Relaxed structures from a DFT study of an O vacancy near the interface of amorphous SiO2 on β-Ga2O3(010)

They can include metastable forms and reference structures, such as a clean host or a free molecule. Learned potentials proposed many of the starting structures, and made any amorphous part.

A periodic cell (Ga128O351Si80), relaxed in HSE06:
559
Lattice="9.5114 11.2917 0 -14.9839 11.2917 0 0 0 24.9266" pbc="T T T"
O 1.231 3.106 0.142
O -1.518 14.403 0.145
O -3.495 5.134 0.344
O -6.236 16.438 0.336
O -5.042 14.045 0.447
Ga -5.188 18.045 0.42
O -2.315 2.735 0.464
Ga -5.515 5.098 0.537
Ga -2.456 6.734 0.451
O -4.619 10.502 0.527
Ga -8.252 16.41 0.539
Ga 0.22 4.536 0.593
O 7.621 10.522 0.559
Ga -2.522 15.845 0.58
Ga -10.875 12.15 0.685
Ga 1.374 12.172 0.67
O -7.639 7.042 0.78
O 4.6 7.037 0.795
O -3.821 8.08 0.768
O -8.225 9.628 0.809
O 3.986 9.614 0.804
O -8.866 12.633 0.835
O 3.376 12.641 0.818
O -9.717 15.47 0.78
O 2.525 15.464 0.786
O -6.564 19.381 0.773
O 1.132 6.089 0.895
O 0.517 8.751 0.919
O -1.603 17.392 0.892
O -2.394 20.038 0.898
Ga -6.642 10.395 1.002
Ga 5.564 10.39 0.989
Ga -2.16 11.237 1.033
Ga -14.428 11.257 1.049
O -12.772 11.954 1.039
O -0.519 11.964 1.022
Ga 2.886 6.41 1.223
Ga 0.151 17.721 1.21
O -1.504 6.816 2.036
O -4.256 18.099 2.019
O -0.716 4.136 2.188
Ga 0.409 7.458 2.196
Ga 2.903 9.549 2.225
Ga -9.3 9.567 2.236
O -2.231 9.805 2.2
O -3.451 15.434 2.179
Ga -2.34 18.762 2.183
O -4.988 21.111 2.206
O 0.004 1.215 2.343
O -5.321 5.907 2.28
O 1.779 10.957 2.35
O -2.729 12.488 2.329
Ga -10.518 15.121 2.303
Ga 1.721 15.132 2.309
O -8.061 17.201 2.286
Ga -2.496 3.42 2.405
Ga -6.581 7.225 2.394
Ga 5.66 7.224 2.408
O -5.894 8.944 2.365
O 6.334 8.946 2.365
O -10.465 10.94 2.359
Ga -7.879 12.841 2.409
Ga 4.353 12.847 2.398
O -11.193 13.413 2.381
O 1.045 13.425 2.377
O -7.142 14.529 2.382
O 5.1 14.532 2.385
Ga -5.229 14.717 2.399
O 3.175 5.142 2.512
O 2.426 7.723 2.498
O -9.837 7.756 2.463
Ga -3.968 9.082 2.487
O -6.61 11.5 2.518
O 5.613 11.499 2.502
Ga -13.083 13.073 2.485
Ga -0.844 13.077 2.471
O 0.441 16.458 2.506
Ga -6.721 20.384 2.49
O -3 4.837 3.736
Ga -2.355 6.577 3.696
Ga -1.08 9.948 3.72
Ga -2.454 15.612 3.744
O -5.74 16.128 3.733
Ga -5.106 17.872 3.679
Ga -3.824 21.24 3.71
Ga -1.017 0.904 3.806
O -2.23 2.273 3.841
Ga 0.284 4.311 3.752
Ga -5.008 4.588 3.761
O 0.874 6.062 3.843
O 0.028 8.506 3.772
O -8.271 9.654 3.846
O 3.954 9.651 3.832
Ga -3.746 12.196 3.8
O -4.954 13.569 3.836
O -1.202 14.28 3.847
Ga -7.743 15.877 3.76
O -1.857 17.362 3.837
O -2.717 19.799 3.764
O 1.543 2.985 3.859
O 4.723 6.947 3.933
O -7.524 6.96 3.921
O -3.622 7.901 3.859
Ga 5.775 10.227 3.936
O -4.411 10.448 3.876
O 7.817 10.453 3.873
O -12.702 11.699 3.901
O -0.459 11.705 3.894
Ga -10.674 11.979 3.885
Ga 1.566 11.986 3.876
O -8.857 12.602 3.926
O 3.379 12.617 3.918
O -9.563 15.288 3.89
O 2.679 15.3 3.892
O -6.375 19.193 3.852
Ga 2.871 6.334 4.011
Ga -6.448 10.228 3.951
Ga 0.135 17.634 4.006
O -0.692 4.053 5.292
O -5.233 5.718 5.342
O -1.451 6.734 5.295
Ga 0.371 7.36 5.349
O -2.038 9.725 5.314
Ga -0.949 13.013 5.348
O -7.22 14.49 5.35
O 5.022 14.499 5.349
O -3.428 15.353 5.286
O -7.971 17.002 5.344
O -4.196 18.027 5.277
Ga -2.372 18.657 5.333
O -4.788 21.016 5.3
O -0.044 1.1 5.358
Ga -2.524 3.452 5.362
Ga -6.47 7.065 5.434
Ga 5.777 7.059 5.442
O -9.895 7.644 5.399
O 2.349 7.636 5.408
O -5.885 8.848 5.381
O 6.345 8.847 5.372
Ga -3.876 9.112 5.391
Ga -9.26 9.402 5.364
Ga 2.974 9.398 5.353
O -10.499 10.752 5.4
O 1.737 10.752 5.389
O 5.59 11.366 5.449
O -2.778 12.393 5.357
Ga -7.846 12.747 5.445
Ga 4.395 12.755 5.433
Ga -13.193 13.006 5.359
O -11.211 13.281 5.387
O 1.03 13.288 5.382
Ga -5.257 14.742 5.361
Ga -10.58 15.047 5.421
Ga 1.665 15.053 5.423
Ga -6.629 20.406 5.38
O 3.161 5.117 5.456
O -6.637 11.367 5.465
O 0.426 16.418 5.453
O -2.275 2.205 6.818
O 1.548 2.88 6.84
Ga 0.33 4.244 6.807
O -3.015 4.736 6.812
Ga -2.455 6.507 6.83
O -3.645 7.903 6.845
O -4.998 13.498 6.822
O -1.192 14.184 6.828
Ga -2.413 15.548 6.802
O -5.752 16.024 6.809
Ga -5.204 17.8 6.81
O -6.401 19.19 6.827
Ga -1.048 0.86 6.872
Ga -5.017 4.501 6.858
O 0.904 5.998 6.889
O 0.121 8.476 6.91
O -8.283 9.559 6.92
O 3.946 9.558 6.912
Ga -1.047 9.879 6.871
Ga -6.428 10.127 6.922
Ga 5.799 10.123 6.902
O -4.397 10.401 6.891
O 7.832 10.402 6.874
O -12.687 11.65 6.9
O -0.44 11.66 6.902
Ga -10.711 11.91 6.927
Ga 1.532 11.91 6.912
Ga -3.773 12.152 6.878
O -8.892 12.493 6.934
O 3.344 12.507 6.921
Ga -7.753 15.784 6.857
O -1.833 17.299 6.883
O -2.621 19.772 6.89
Ga -3.796 21.169 6.852
Ga 2.916 6.269 6.983
O -7.463 6.866 6.962
O 4.781 6.856 6.966
O -9.6 15.206 6.974
O 2.644 15.22 6.976
Ga 0.182 17.57 6.978
Ga -2.497 3.332 8.323
O -0.666 3.949 8.312
Ga -13.2 12.969 8.3
Ga -0.955 12.993 8.287
O -7.231 14.369 8.324
O 5.008 14.381 8.321
Ga -5.229 14.617 8.328
O -3.401 15.247 8.311
Ga -6.651 20.376 8.335
O -0.016 0.985 8.389
O -5.143 5.686 8.38
O -1.486 6.633 8.395
Ga 0.358 7.23 8.443
O -9.905 7.59 8.415
O 2.341 7.584 8.422
O -5.904 8.821 8.407
O 6.32 8.813 8.389
Ga -3.889 9.084 8.356
Ga 2.938 9.35 8.449
O -2.034 9.637 8.412
O -6.672 11.33 8.428
O 5.554 11.329 8.404
O -2.739 12.277 8.399
O -7.882 16.967 8.379
O -4.232 17.926 8.373
Ga -2.387 18.534 8.418
O -4.796 20.923 8.384
O 3.152 5.07 8.466
Ga -6.418 7.01 8.5
Ga 5.823 6.997 8.505
Ga -9.292 9.351 8.456
O -10.514 10.729 8.486
O 1.727 10.74 8.476
Ga -7.929 12.66 8.487
Ga 4.312 12.671 8.47
O -11.223 13.269 8.475
O 1.015 13.291 8.471
O 0.411 16.374 8.466
Ga -10.538 15.059 8.605
Ga 1.712 15.078 8.606
O -2.919 4.568 9.746
O -5.654 15.854 9.745
O -6.468 19.092 9.747
O -2.151 2.097 9.833
O 1.442 2.739 9.824
Ga 0.292 4.16 9.845
O -3.704 7.81 9.775
Ga 5.78 10.133 9.838
O 7.808 10.358 9.849
O -4.857 13.387 9.849
O -1.3 14.048 9.818
Ga -2.456 15.466 9.848
Ga -4.875 4.37 9.869
O 0.901 5.878 9.919
Ga -2.521 6.388 9.898
Ga -6.445 10.136 9.867
O -4.408 10.359 9.887
Ga 8.529 12.029 9.942
Ga -7.614 15.651 9.865
O -1.845 17.184 9.923
Ga -5.272 17.679 9.871
Ga 2.889 6.269 9.976
O -7.462 6.881 9.986
O 4.784 6.864 9.995
O -8.303 9.598 9.979
O 3.924 9.593 9.973
Ga -1.063 9.696 9.981
O -12.715 11.461 9.977
O -0.442 11.465 10.008
Ga -10.783 11.965 9.977
Ga -3.684 12.03 9.968
Ga 1.458 12.001 9.954
O -8.961 12.485 10.012
O 3.274 12.507 9.993
Ga 0.154 17.581 9.97
O -2.814 19.506 10.01
Ga -3.831 20.986 9.951
O -0.067 8.201 10.052
O -9.455 15.394 10.063
O 2.793 15.414 10.065
O -7.113 14.382 11.208
O 5.13 14.392 11.215
Ga -2.513 3.197 11.301
O 3.493 5.022 11.335
O 2.391 7.528 11.327
O -9.871 7.551 11.317
Ga -4.1 8.766 11.312
Ga -13.217 12.897 11.274
Ga -0.959 12.934 11.269
Ga -5.248 14.487 11.309
O 0.759 16.346 11.336
Ga -6.868 20.037 11.286
O -0.633 3.799 11.427
O -5.008 5.721 11.383
Ga -6.937 5.751 11.357
O -2.315 9.579 11.436
O 5.394 11.413 11.437
O -11.374 13.132 11.421
O 0.875 13.166 11.421
O -3.373 15.104 11.435
Ga -9.682 17.018 11.364
O -7.754 17.004 11.371
O -5.103 20.871 11.396
O -5.926 9.164 11.506
O 6.302 9.165 11.476
O -6.817 11.413 11.476
Ga 4.246 12.859 11.54
O 0.048 0.807 11.603
Ga -9.18 9.2 11.582
Ga 3.065 9.185 11.586
O -2.623 12.091 11.635
Ga -7.985 12.848 11.554
Ga -2.154 18.437 11.633
O -2.395 6.144 11.703
Ga 0.6 7.144 11.674
O -5.139 17.463 11.678
O -10.641 10.36 11.816
O 1.623 10.332 11.888
Ga -11.525 14.773 12.199
Ga 0.72 14.808 12.202
Si -3.833 6.241 12.475
Si 5.554 10.188 12.534
Si -6.576 17.532 12.454
Si -5.01 22.048 12.51
O 1.651 3.122 12.554
Si -6.68 10.18 12.57
Si -2.204 10.75 12.557
O -1.087 14.45 12.559
O -2.813 19.776 12.691
Si 0.314 4.102 12.776
O 0.624 5.644 12.756
O -4.1 7.771 12.831
O -0.022 8.448 12.791
Si -2.433 15.419 12.786
O -2.133 16.965 12.76
O -6.867 19.058 12.815
O -2.435 2.346 12.906
O -12.972 11.052 12.864
O -5.183 13.653 12.924
O 4.174 9.548 12.969
O -8.084 9.562 12.971
Si -11.726 9.926 12.971
O -0.671 10.998 12.995
O -9.003 12.85 13.017
O 3.202 12.865 12.986
O 5.072 6.231 13.127
O -7.154 6.274 13.113
Si 0.591 9.884 13.081
O -3.209 10.467 13.744
O 6.439 10.732 13.734
O -10.357 15.017 13.727
O 1.89 15.062 13.725
O -6.501 16.572 13.739
O -5.955 21.731 13.739
O -3.771 5.296 13.775
O -5.808 10.675 13.807
O -0.371 3.46 14.082
O -3.121 14.775 14.091
Si -9.216 13.829 14.228
Si 3.015 13.847 14.199
Si -1.72 2.583 14.312
Si -4.475 13.902 14.331
Si -10.439 16.652 14.331
Si 1.831 16.704 14.322
O -11.223 9.959 14.504
O 1.21 9.885 14.591
Si 7.747 10.905 14.642
O 4.354 14.574 14.632
Si -4.474 10.915 14.669
O -7.906 14.601 14.684
O 2.991 5.436 14.81
O 0.282 16.825 14.801
O -1.461 1.144 15.028
Si -3.95 4.284 15.008
O -4.218 12.458 15.042
Si -6.7 15.622 15.018
O -2.635 3.438 15.322
O -5.387 14.767 15.342
O 2.333 13.101 15.431
O -9.896 13.066 15.45
O -6.7 5.492 15.572
O 1.246 7.361 15.62
O -9.472 16.746 15.588
O -1.461 18.758 15.587
Si -11.036 9.084 15.844
Si 1.441 8.978 15.926
O 7.497 9.959 15.905
O -4.602 9.973 15.957
Si 2.311 6.21 16.079
Si -0.413 17.601 16.06
O -7.035 16.473 16.34
O -4.294 5.04 16.383
O 4.882 9.308 16.361
O -5.189 7.455 16.473
O -7.121 9.227 16.519
O -9.635 9.54 16.495
O -8.157 18.817 16.565
Si -5.602 5.925 16.675
O 3.56 7.026 16.732
O -8.68 7.095 16.744
Si 6.439 9.072 16.748
Si -8.406 17.247 16.692
Si -5.557 8.981 16.795
O -12.16 9.44 16.947
Si 3.527 8.653 16.969
O 0.366 12.794 17.043
Si -10.344 13.248 16.977
Si 1.89 13.307 16.956
O 1.653 5.162 17.147
O 0.385 9.458 17.071
O -11.862 12.719 17.064
O -1.096 16.526 17.089
Si -8.474 8.652 17.156
O -10.269 14.805 17.414
O 1.987 14.862 17.394
O -9.396 12.417 17.989
O 2.835 12.454 17.956
O -6.132 5.602 18.173
O -8.875 16.838 18.188
O 0.802 1.82 18.27
O 6.542 9.471 18.292
O -1.919 13.14 18.323
O -1.718 2.098 18.363
O -5.406 9.209 18.364
O -4.45 13.338 18.379
Si -12.336 9.62 18.547
O -3.426 10.907 18.523
O 8.733 10.924 18.47
Si -12.663 12.629 18.462
Si -0.391 12.675 18.462
O -6.997 13.234 18.525
O 5.245 13.252 18.506
O 3.465 8.762 18.602
Si -0.023 9.65 18.624
Si -1.626 16.718 18.634
O -0.506 5.294 18.748
Si 1.102 5.402 18.675
Si -9.704 15.572 18.739
Si 2.554 15.622 18.725
O -3.233 16.616 18.73
O -8.585 8.648 18.775
Si -0.519 1.172 18.901
O -1.267 8.682 18.941
O -0.433 11.16 18.95
Si -3.229 12.459 18.941
O -4.002 19.898 18.942
O 1.578 6.905 18.985
O -12.753 11.113 18.953
O -1.124 18.205 18.954
Si -2.977 2.618 19.218
Si -8.454 12.981 19.18
Si 3.783 13.01 19.153
Si -5.704 13.897 19.219
Si 7.694 9.962 19.279
O -5.553 15.496 19.308
O -2.846 4.218 19.357
O -11.001 9.373 19.423
Si -4.436 9.954 19.377
O -11.901 13.561 19.529
O 0.398 13.603 19.512
Si -9.916 8.193 19.593
Si 2.308 8.199 19.594
O -8.89 14.484 19.615
O 3.365 14.519 19.586
O 1.184 9.352 19.652
O -10.885 16.032 19.728
O 1.381 16.08 19.727
O 1.614 4.392 19.841
O -1.104 15.696 19.784
Si -4.399 16.489 19.845
O -6.507 19.98 19.843
Si -1.678 5.213 19.859
O -2.398 6.622 20.051
O -5.151 17.868 20.095
Si -5.021 19.452 20.091
Si -2.169 8.193 20.175
O -3.623 8.847 20.186
Si 2.996 3.69 20.312
Si 0.278 15.021 20.295
O -5.302 10.815 20.422
O -8.525 11.97 20.424
O 3.698 12 20.396
O -0.556 1.163 20.536
O 6.998 10.749 20.494
O -3.295 12.456 20.575
O 6.54 13.335 20.73
O -5.701 13.379 20.753
O -9.589 7.825 21.113
O 2.805 7.826 21.069
Si -4.78 12.135 21.221
Si 7.491 12.12 21.217
O -1.003 4.846 21.302
O -3.714 16.097 21.275
O -4.461 20.002 21.496
O -1.485 8.613 21.574
Si 3.016 11.672 21.832
O -10.739 12.183 21.845
O 1.499 12.21 21.832
Si -9.221 11.646 21.854
O -11.745 14.647 21.873
O 0.494 14.679 21.859
O -9.007 10.084 22.181
O 3.253 10.111 22.154
Si -9.367 8.554 22.531
Si 2.907 8.576 22.494
Si -1.131 4.213 22.764
O -4.883 11.902 22.762
O 7.393 11.948 22.765
Si -11.54 13.261 22.78
Si 0.7 13.29 22.766
Si -3.871 15.515 22.757
O -0.211 2.893 22.85
O -2.986 14.173 22.876
O -2.707 3.812 22.954
O -8.429 12.487 22.979
O 3.808 12.518 22.955
O -13.066 12.719 22.991
O -0.827 12.746 22.975
O -5.452 15.142 22.95
Si -1.884 8.713 23.12
Si -4.694 20.037 23.073
O -8.133 7.715 23.216
O 4.111 7.744 23.237
O -10.688 8.385 23.444
O 1.554 8.423 23.367
O -3.412 9.324 23.352
O -6.199 20.665 23.372
O -4.73 18.581 23.722
O -3.565 20.966 23.745
O -1.933 7.264 23.776
Si 0.779 2.112 23.865
O -0.827 9.676 23.861
Si -1.964 13.407 23.868
O -5.86 6.247 24.049
O -0.855 5.014 24.145
O -3.573 16.346 24.118
O -8.595 17.574 24.061
Si -6.928 7.417 24.217
Si 5.307 7.438 24.24
O -10.896 13.455 24.215
O 1.34 13.483 24.203
O -5.997 8.791 24.28
O 6.224 8.823 24.326
Si -11.58 9.395 24.406
Si 0.722 9.41 24.407
O 1.545 10.758 24.448
Si -7.963 12.864 24.431
Si 4.279 12.868 24.413
O -7.483 14.439 24.39
O 4.767 14.441 24.395
Si -5.98 15.035 24.446
O -0.146 0.902 24.538
Si -3.234 3.733 24.452
O -10.728 10.724 24.479
O -2.878 12.182 24.53
Ga -4.773 12.27 24.488
Ga 7.467 12.265 24.501
Si -4.426 9.108 24.562
Si -7.184 20.421 24.593
O 5.6 11.948 24.769
O -6.631 11.964 24.796
